Calculated properties

With r²SCAN, we obtain for Ni$_9$CdInSnN$_3$ (space group Amm2) a B$_0$ of 203 GPa. Calculations on (CO$_2$)$_2$(SO$_3$) (space group P2$_1$) with r²SCAN+rVV10 yield a calculated bandgap energy of 4.80 eV. With r²SCAN, we obtain for Zr8RuRh3Cu4Sn8 (space group P-4) a crystal density of 7.89 g/cm^3, an energy above the convex hull of competing phases of -19 meV per atom, a cohesive energy E$_c$ of 5.22 eV atom⁻¹ and a DOS(E$_F$) of 0.48 per eV per atom. With r²SCAN, we obtain for Ta$_{22}$TlGa$_5$SnC$_{16}$ (space group P3m1) a crystal density of 13.53 g/cm^3, an energy above the convex hull of competing phases of 33 meV per atom, a cohesive energy E$_c$ of 7.63 eV atom⁻¹ and a DOS(E$_F$) of 0.25 per eV per atom. With r²SCAN+rVV10, we obtain for NdCoGe (space group P4/nmm) a G of 46 GPa and an E of 117 GPa. With r²SCAN, we obtain for Cs$_3$BiS$_3$ (space group P2$_1$3) a magnetization M of 0.00 μ_B/atom. With r²SCAN, we obtain for GdAl$_7$Nb$_8$O$_{32}$ (space group Pm) an atomic volume of 12.2 Å³ per atom. With r²SCAN+rVV10, we obtain for Al$_4$Sb$_3$As (space group P6$_3$mc) an atomic volume of 27.5 Å³ per atom.